Simulation summary

[r2SCAN] BaGd2ZnO5 (space group Pnma), at 300 K: cubic anharmonic force as a percentage of the harmonic force at classical thermal displacements = 15, percent of heat-carrying phonon scattering due to four-phonon processes = 12, percent of lattice heat conduction due to interband phonon tunneling = 19
[r2SCAN] Ba2InO3Br (space group P4/nmm): first-neighbor distance r(In–O) = 2.09 Å, first-neighbor distance r(Ba–O) = 2.54 Å, first-neighbor distance r(Ba–Br) = 3.29 Å
[r2SCAN+U] orthorhombic CoNd2BaO5 (space group #71) (remark: has imaginary modes; without LO-TO splitting): highest optical phonon frequency at Γ = 710 cm^-1
[HSE06 with spin–orbit coupling] tetragonal HgAg2SiS4 (space group #121), negative charge carriers (e⁻): maximum S²σ/τ at 300 K = 1.9 ×10¹⁰ W/(m K² s), maximum S²σ/τ at 600 K = 6.4 ×10¹⁰ W/(m K² s), maximum S²σ/τ at 900 K = 16 ×10¹⁰ W/(m K² s)
[r2SCAN+U] monoclinic PtMnNi2O8 (space group #10), at 600 K: median mean free path Λ of thermal energy carriers = 17 nm, v_median of heat-carrying phonons = 3.3 km/s, median τ_ph (heat carriers) = 4.8 ps
[r2SCAN with spin–orbit coupling] tetragonal lithium scandate (space group #141), negative charge carriers (e⁻): 300 K Seebeck coefficient when doped to 1e+18 carriers per cubic centimeter = -476 uV/K, 300 K Seebeck coefficient when doped to 1e+19 carriers per cubic centimeter = -281 uV/K, 300 K Seebeck coefficient when doped to 1e+20 carriers per cubic centimeter = -111 uV/K, 300 K Seebeck coefficient when doped to 1e+21 carriers per cubic centimeter = -51 uV/K
[r2SCAN+rVV10] AgCuIn2Se4 (space group I-42m), at 300 K: κ_L ∥ a (within one 100 nm grain) = 1.4 W/m·K, intragrain lattice thermal conductivity along b for a grain size of 100 nm = 1.4 W/m·K, c-axis lattice thermal conductivity of a single 100 nm grain = 0.93 W/m·K
[r2SCAN] YAgCr2O8 (space group I-4): stiffness coefficient c11 = 163 GPa, stiffness coefficient c12 = 79.2 GPa, stiffness coefficient c13 = 77.8 GPa, stiffness coefficient c33 = 149 GPa, stiffness coefficient c44 = 38.1 GPa, stiffness coefficient c66 = 47.4 GPa
[r2SCAN+rVV10] triclinic GaAsSeS3 (space group #1), at 600 K: lattice thermal conductivity (κ_l) along [100] = 1.5 W/m·K, phonon thermal conductivity along b = 1.5 W/m·K, lattice thermal conductivity κ_l in the c direction = 2.0 W/m·K
[r2SCAN] tetragonal RhGaMgO4 (space group #91), at 300 K: 50% quantile of the κ_L-weighted phonon frequency distribution for a 100 nm grain size = 95 cm^-1, 90% quantile of the κ_L-weighted phonon frequency distribution for a 100 nm grain size = 182 cm^-1
[r2SCAN] monoclinic cobalt diarsenide: rms displacement u_rms of Co along [100] at T = 298 K = 0.057 Å, root-mean-square displacement of cobalt atoms along b at 298 K = 0.055 Å, rms vibrational amplitude of cobalt in the c direction at 298 K = 0.057 Å, rms displacement u_rms of As along [100] at T = 298 K = 0.062 Å, root-mean-square displacement of arsenic atoms along b at 298 K = 0.059 Å, rms vibrational amplitude of arsenic in the c direction at 298 K = 0.062 Å
[r2SCAN+rVV10] monoclinic gold monosulfide (space group #12), at 300 K: median v_g of heat-carrying phonons along the direction of lowest κ = 0.67 km/s, median relaxation time of heat-carrying phonons along the lowest-κ direction = 42 ps